formula; system; functional; summed spin population Σρ(C) [electrons]; summed spin population Σρ(Si) [electrons]; summed spin population Σρ(W) [electrons]
4H-carborundum; tungsten atom occupying a silicon lattice site, 4H polytype, charge 0, spin 1, on the quasi-cubic site of Si, about C3v symmetry; PBEsol on HSE06 geometries; 0.39; 0.39; 1.23